DFT results

| Crystal | Space group | Theory | Refractive index at long wavelengths | Electronic permittivity | Refractive index at 589 nm | Birefringence at long wavelengths | Birefringence at 589 nm | Abbe number |
|---|---|---|---|---|---|---|---|---|
| TlAsF4 | C2 | r²SCAN shifted to the HSE06 gap | 1.66 | 2.77 | 1.69 | 0.083 | 0.090 | 36 |